Zn5S2Se2Te (I-4m2) was studied in AM05 (remark: without LO-TO splitting), where its top zone-centre optical mode equals 309 cm^-1.
Within DFT (PBEsol), tetragonal AgCl2Na (P4/mmm) (remark: without LO-TO splitting) is found to have a top zone-centre optical mode of 215 cm^-1.
Within DFT (PBEsol), CoAgAl2 (P4/mmm) (remark: without LO-TO splitting) is found to have a top zone-centre optical mode of 354 cm^-1.
Within PET-OMat-S (machine-learned potential), In2GaSb3 (P3m1) (remark: without LO-TO splitting) is found to have a top zone-centre optical mode of 191 cm^-1.
Within SevenNet-0 (machine-learned potential), SnSi3CGe3 (Cm) (remark: without LO-TO splitting) is found to have a top zone-centre optical mode of 645 cm^-1.
trigonal Ni2Pd (P-3m1) was studied in DFT (PBE) (remark: without LO-TO splitting), where its top zone-centre optical mode equals 257 cm^-1.
Within DFT (LDA), trigonal AlAs3GaIn (P3m1) (remark: without LO-TO splitting) is found to have a top zone-centre optical mode of 366 cm^-1.
TiMoAl6 (C2/m) was studied in PET-OMAD-S (machine-learned potential) (remark: without LO-TO splitting), where its top zone-centre optical mode equals 360 cm^-1.
monoclinic Hf2In2O7 (C2/m) was studied in DFT (PBEsol) (remark: without LO-TO splitting), where its top zone-centre optical mode equals 910 cm^-1.
Within PET-MAD-S 1.6+D3(BJ) (machine-learned potential), monoclinic GaSb3Se4Te2 (Cm) (remark: without LO-TO splitting) is found to have a top zone-centre optical mode of 206 cm^-1.
orthorhombic O4Sn3Zn (Pmm2) was studied in PBE+D3(BJ) (remark: without LO-TO splitting), where its top zone-centre optical mode equals 530 cm^-1.
Within DFT (PBEsol), orthorhombic CoFe2Ni (Pmmm) (remark: without LO-TO splitting) is found to have a top zone-centre optical mode of 313 cm^-1.
Within DFT (PBE), rhombohedral ordered AlP0.5As0.5 (R3m) (remark: without LO-TO splitting) is found to have a top zone-centre optical mode of 432 cm^-1.
Within PET-OMAD-S (machine-learned potential), MgAg (R-3m) (remark: without LO-TO splitting) is found to have a top zone-centre optical mode of 233 cm^-1.
Within DFT (PBEsol), trigonal ordered Hg0.5Zn0.5S (P3m1) (remark: without LO-TO splitting) is found to have a top zone-centre optical mode of 325 cm^-1.
monoclinic KSbSe2 (P2/c) was studied in PET-OMat-S+D3(BJ) (machine-learned potential) (remark: without LO-TO splitting), where its top zone-centre optical mode equals 209 cm^-1.
Within DFT (PBE), orthorhombic NbO4W (Cmmm) (remark: without LO-TO splitting) is found to have a top zone-centre optical mode of 657 cm^-1.
Within PET-OMat-S (machine-learned potential), orthorhombic NbSi4Ti (F222) (remark: without LO-TO splitting) is found to have a top zone-centre optical mode of 415 cm^-1.
Within PET-MAD-S 1.6 (machine-learned potential), trigonal ordered W0.5Mo0.5N (P3m1) (remark: without LO-TO splitting) is found to have a top zone-centre optical mode of 724 cm^-1.
Co2Ni3Cu2 (R3m) was studied in PET-OMat-S (machine-learned potential) (remark: without LO-TO splitting), where its top zone-centre optical mode equals 285 cm^-1.
Within DFT (PBEsol), rhombohedral N4NbTi2Zr (R3m) (remark: without LO-TO splitting) is found to have a top zone-centre optical mode of 575 cm^-1.
Mg2CdZnO4 (R-3m) was studied in SevenNet-0 (machine-learned potential) (remark: without LO-TO splitting), where its top zone-centre optical mode equals 546 cm^-1.
orthorhombic ordered GaP0.8As0.2 (Imm2) was studied in MACE-MPA-0 (machine-learned potential) (remark: without LO-TO splitting), where its top zone-centre optical mode equals 359 cm^-1.
NaTh3 (Pm-3m) was studied in PET-OMat-S (machine-learned potential) (remark: without LO-TO splitting), where its top zone-centre optical mode equals 185 cm^-1.
hexagonal N3Ta2V (P-62m) was studied in DFT (PBEsol) (remark: without LO-TO splitting), where its top zone-centre optical mode equals 722 cm^-1.
MoGeSi (I4mm) was studied in DFT (LDA) (remark: without LO-TO splitting), where its top zone-centre optical mode equals 364 cm^-1.
Within PET-OMat-S (machine-learned potential), Fe5Ni2 (C2/m) (remark: without LO-TO splitting) is found to have a top zone-centre optical mode of 303 cm^-1.
Within DFT (PBE), orthorhombic Cd2Se4TeZn3 (Imm2) (remark: without LO-TO splitting) is found to have a top zone-centre optical mode of 209 cm^-1.
Al2NP (R-3m) was studied in DFT (PBEsol) (remark: without LO-TO splitting), where its top zone-centre optical mode equals 483 cm^-1.
Within DFT (PBE), tetragonal ordered In0.2Al0.8 (I4/mmm) (remark: without LO-TO splitting) is found to have a top zone-centre optical mode of 285 cm^-1.
monoclinic ordered Bi2S1.5Se1.5 (C2/m) was studied in SevenNet-0+D3(BJ) (machine-learned potential) (remark: without LO-TO splitting), where its top zone-centre optical mode equals 225 cm^-1.
monoclinic Co5Ni (P2/m) was studied in MEAM (force field) (remark: without LO-TO splitting), where its top zone-centre optical mode equals 291 cm^-1.